Simulation summary

HfZr<sub>2</sub>N<sub>3</sub> (Immm), O<sub>N</sub> (site 1 of 2), O doping level: 16.7% by PBEsol -> density of states within about 0.4 eV of the Fermi energy 0.341 states/eV per atom